First-principles data

PBEsol gives neutral interstitial F in rutile zinc fluoride (P4₂/mnm) (Zn-rich limit, 24-atom supercell) a defect formation enthalpy ΔH_f of 4.70 eV.
vdW-DF-C09 gives a neutral vacant S site in lead(II) sulfide (PbS) (P6₃mc) (Pb-rich limit, 36-atom supercell) (remark: doubtful: this method may have relaxed the cell to another structure than the given one) a defect formation enthalpy ΔH_f of 0.78 eV.